DFT results

| compound | system | theory | remark | log10 of the forward rate constant in s⁻¹ (200 °C) | log10 of the forward rate constant in s⁻¹ (300 °C) | log10 of the forward rate constant in s⁻¹ (400 °C) |
|---|---|---|---|---|---|---|
| reaction Cu(Me-amd)* → Cu* + Me-amd* on Al-terminated θ-CuAl2(001) precovered with 21.9 Cu per nm² | 1.46 nm² cell, Me-amd: N,N'-dimethylacetamidinate | harmonic transition-state theory on r²SCAN+rVV10//rev-vdW-DF2 | the same calculation in rev-vdW-DF2 missed its lab check on clean surfaces' barriers; the surface itself rearranges; the layer rearranges into a lower form than its reference; an adsorbed state may be short-lived; the layer has a lower arrangement that the search missed; the barrier may be too high, as the path starts above the reactants' lowest state; counts from the reactant's rearranged layer; the top may be too high, as its layer is in a higher form than the reactant's; the layer is metastable; may be too fast, as any rise to the separated fragments isn't counted | 6.0 | 7.3 | 8.1 |